| Crystal | Space group | Functional | Result | experiment |
|---|---|---|---|---|
| Al2WO6 | P42/mnm | r2SCAN+U | calculated density 6.40 g/cm³; signed distance to the hull of all other phases (positive above) 4 meV/atom | - |
| Al3VO6 | P1 | r2SCAN+U | calculated density 4.25 g/cm³; signed distance to the hull of all other phases (positive above) 22 meV/atom | - |
| Tl$_2$Hf$_2$N | P$\bar{3}$m1, no. 164 | DFT (r2SCAN) | calculated density 13.58 g/cm³; cohesive energy (E$_{coh}$) 4.95 eV/atom; N(E$_F$) 0.646 per eV per atom | - |
| Ta6Ir7Ge2As5 | P1 | DFT (r2SCAN) | calculated density 13.15 g/cm³; signed distance to the hull of all other phases (positive above) 79 meV/atom; cohesive energy (E$_{coh}$) 6.55 eV/atom | - |
| PrRu4As12 | Im-3 | DFT (r2SCAN) | calculated density 7.70 g/cm³; signed distance to the hull of all other phases (positive above) 1 meV/atom; N(E$_F$) 0.39 per eV per atom | - |
| Os3Ge4As3 | Im-3m | DFT (r2SCAN) | calculated density 10.91 g/cm³; signed distance to the hull of all other phases (positive above) 65 meV/atom; cohesive energy (E$_{coh}$) 4.94 eV/atom | - |
| Ba2ThSb2O | Immm, #71 | r2SCAN+rVV10 | calculated density 6.32 g/cm³; signed distance to the hull of all other phases (positive above) 222 meV/atom; cohesive energy (E$_{coh}$) 4.98 eV/atom; N(E$_F$) 0.02 per eV per atom | - |
| Pt$_5$NiCo$_3$ | Imm2, no. 44 | DFT (r2SCAN) | calculated density 16.45 g/cm³; signed distance to the hull of all other phases (positive above) 15 meV/atom; cohesive energy (E$_{coh}$) 5.38 eV/atom; N(E$_F$) 0.68 per eV per atom | - |
| Zr$_4$SrN$_6$ | P2/m, no. 10 | DFT (r2SCAN) | calculated density 5.48 g/cm³; signed distance to the hull of all other phases (positive above) 24 meV/atom; cohesive energy (E$_{coh}$) 6.58 eV/atom | - |
| Zr$_{15}$CrO$_7$N$_{17}$ | P1, no. 1 | DFT (r2SCAN) | calculated density 5.69 g/cm³; signed distance to the hull of all other phases (positive above) 64 meV/atom; cohesive energy (E$_{coh}$) 6.94 eV/atom | - |
| Pd$_{33}$Se$_4$ | R3, no. 146 | r2SCAN+rVV10 | calculated density 11.42 g/cm³; signed distance to the hull of all other phases (positive above) 63 meV/atom; cohesive energy (E$_{coh}$) 4.29 eV/atom; N(E$_F$) 1.17 per eV per atom | - |
| L21 AlTiCu$_2$ | - | DFT (r2SCAN) | calculated density 6.27 g/cm³; signed distance to the hull of all other phases (positive above) -21 meV/atom; cohesive energy (E$_{coh}$) 4.35 eV/atom; N(E$_F$) 0.40 per eV per atom | - |
| V$_{31}$O$_{49}$ | P1, no. 1 | DFT (r2SCAN) | calculated density 4.75 g/cm³; signed distance to the hull of all other phases (positive above) 44 meV/atom; cohesive energy (E$_{coh}$) 6.17 eV/atom; N(E$_F$) 0.25 per eV per atom | - |
| FeSrO$_3$ | R3m, no. 160 | r2SCAN+U | calculated density 5.24 g/cm³; signed distance to the hull of all other phases (positive above) 39 meV/atom | FeSrO3 (perovskite, Pm-3m): density = 5.488 g/cm³ (from unit-cell volume) |
| Ca3Y2Ge5 | Cmcm | DFT (r2SCAN) | calculated density 4.63 g/cm³; signed distance to the hull of all other phases (positive above) 9 meV/atom; cohesive energy (E$_{coh}$) 4.22 eV/atom; N(E$_F$) 0.35 per eV per atom | - |
| Ta3W2Sn | P4/nmm | r2SCAN+rVV10 | calculated density 15.88 g/cm³; cohesive energy (E$_{coh}$) 7.55 eV/atom; N(E$_F$) 0.652 per eV per atom | - |
| Zn$_2$CdMgSe$_4$ | I$\bar{4}$2m, no. 121 | r2SCAN+rVV10 | calculated density 4.90 g/cm³; signed distance to the hull of all other phases (positive above) 22 meV/atom; cohesive energy (E$_{coh}$) 3.11 eV/atom | - |
| Ir$_2$SbP$_3$ | P2$_1$, no. 4 | r2SCAN+rVV10 | calculated density 9.78 g/cm³; signed distance to the hull of all other phases (positive above) 96 meV/atom; cohesive energy (E$_{coh}$) 5.39 eV/atom | - |
| ZrBeSi | P63/mmc | DFT (r2SCAN) | calculated density 4.89 g/cm³; cohesive energy (E$_{coh}$) 5.50 eV/atom; N(E$_F$) 0.136 per eV per atom | density = 4.95 g/cm³ (filled NiAs type, X-ray diffraction) |
| Mg8CdMo15O32 | Cm | r2SCAN+U | calculated density 5.51 g/cm³ | - |
| Cu$_3$AcO$_4$ | Pm$\bar{3}$n, no. 223 | DFT (r2SCAN) | calculated density 7.98 g/cm³; signed distance to the hull of all other phases (positive above) 115 meV/atom; cohesive energy (E$_{coh}$) 4.83 eV/atom; N(E$_F$) 0.35 per eV per atom | - |
| Sn$_3$HfO$_8$ | Cmmm, no. 65 | DFT (r2SCAN) | calculated density 7.50 g/cm³; signed distance to the hull of all other phases (positive above) 27 meV/atom; cohesive energy (E$_{coh}$) 5.56 eV/atom | - |
| NaLi5Nb2Si8O24 | P1 | DFT (r2SCAN) | calculated density 3.14 g/cm³; signed distance to the hull of all other phases (positive above) 25 meV/atom; cohesive energy (E$_{coh}$) 6.03 eV/atom | - |
| AlNb$_4$ | Fmmm, no. 69 | DFT (r2SCAN) | calculated density 7.54 g/cm³; signed distance to the hull of all other phases (positive above) 85 meV/atom; cohesive energy (E$_{coh}$) 5.97 eV/atom; N(E$_F$) 0.84 per eV per atom | - |
| Nb$_6$Ta$_6$Cu$_{13}$O$_{36}$ | C2/m, no. 12 | DFT (r2SCAN) | calculated density 6.03 g/cm³; signed distance to the hull of all other phases (positive above) 60 meV/atom; cohesive energy (E$_{coh}$) 6.07 eV/atom; N(E$_F$) 0.17 per eV per atom | - |
| HfBa$_2$Se$_2$S$_2$ | I4/mmm, no. 139 | rev-vdW-DF2 | calculated density 5.63 g/cm³; signed distance to the hull of all other phases (positive above) -27 meV/atom | - |
| ZnNa$_2$H$_2$Te | Pnma, no. 62 | r2SCAN+rVV10 | calculated density 3.48 g/cm³; signed distance to the hull of all other phases (positive above) 34 meV/atom; cohesive energy (E$_{coh}$) 2.37 eV/atom | - |
| SnFe$_6$Ge | P$\bar{6}$m2, no. 187 | DFT (r2SCAN) | calculated density 8.25 g/cm³; signed distance to the hull of all other phases (positive above) 96 meV/atom; cohesive energy (E$_{coh}$) 4.34 eV/atom; N(E$_F$) 0.54 per eV per atom | - |
| Pd$_3$Na$_2$P | P4$_3$32, no. 212 | DFT (r2SCAN) | calculated density 6.71 g/cm³; signed distance to the hull of all other phases (positive above) -96 meV/atom; cohesive energy (E$_{coh}$) 3.52 eV/atom; N(E$_F$) 0.25 per eV per atom | - |
| ZrGeO$_4$ | I4$_1$/a, no. 88 | DFT (r2SCAN) | calculated density 6.00 g/cm³; signed distance to the hull of all other phases (positive above) -12 meV/atom; cohesive energy (E$_{coh}$) 6.26 eV/atom | - |
| YNa$_4$Sb$_3$Te$_8$ | P4$_3$32, no. 212 | DFT (r2SCAN) | calculated density 5.15 g/cm³; signed distance to the hull of all other phases (positive above) 8 meV/atom; cohesive energy (E$_{coh}$) 2.93 eV/atom | - |
| CuMn$_3$ | P4/nmm, no. 129 | DFT (r2SCAN) | calculated density 6.80 g/cm³; signed distance to the hull of all other phases (positive above) 67 meV/atom; cohesive energy (E$_{coh}$) 3.42 eV/atom; N(E$_F$) 0.63 per eV per atom | - |